First-principles data

compound	symmetry	method	remark	energy of mixing from Ti8CN3 and Cr8CN3 in the C222 structure [meV/atom]
monoclinic Ti7CrCN3	C2	SCAN	doubtful: it includes the strain energy of another functional's geometry	7.082